Simulation summary

According to DD-PBE0 on HSE06 geometries, substitutional Be on the Ga site adjacent to substitutional Li on the Ga site in monoclinic Ga2O3 (charge 0, spin 1/2, on the Ga site with 4 O at a mean 1.84 Å and the Ga site with 4 O at a mean 1.84 Å, about C1 symmetry, nucleus: Ga with 6 O at 1.94 to 2.08 Å, 1.96 Å from the atom with the most spin) (remark: the isotropic part lacks core polarization) has an isotropic ⁶⁹Ga hyperfine coupling a of -59.7 MHz and an axial ⁶⁹Ga hyperfine coupling b (A∥ = a + 2b) of 0.53 MHz.

At the HSE level, substitutional Mn on the Ga site adjacent to a vacant N site in wurtzite GaN (charge +2, spin 3/2, about Cs symmetry, nucleus: Ga with 4 N at 1.93 to 1.95 Å, 3.24 Å from the atom with the most spin, mean of 2 alike) (remark: may be spin-contaminated; the isotropic part lacks core polarization) shows an isotropic ⁶⁹Ga hyperfine coupling a of 23.5 MHz and an axial ⁶⁹Ga hyperfine coupling b (A∥ = a + 2b) of 1.74 MHz.

At the r2SCAN on HSE06 geometries level, substitutional Sn on the P site in zincblende GaP [F-43m] (charge +1, spin 1, about C3v symmetry, nucleus: Ga with 3 P at 2.35 Å and 1 Sn at 2.53 Å, 2.53 Å from the atom with the most spin) (remark: the ground state is unsure; rough, as it's sensitive to the k-mesh; the isotropic part lacks core polarization; in a test radical the isotropic part was over 25% off the all-electron value) shows an isotropic ⁶⁹Ga hyperfine coupling a of -39.8 MHz and an axial ⁶⁹Ga hyperfine coupling b (A∥ = a + 2b) of -1.85 MHz.

At the HSE level, the Ti interstitial in zincblende GaAs [F-43m] (charge +2, spin 1, about C3v symmetry, nucleus: Ga with 4 As at 2.44 to 2.49 Å, 4.7 Å from the atom with the most spin, mean of 6 alike) (remark: the isotropic part lacks core polarization) shows an isotropic ⁶⁹Ga hyperfine coupling a of 8.42 MHz and an axial ⁶⁹Ga hyperfine coupling b (A∥ = a + 2b) of 0.59 MHz.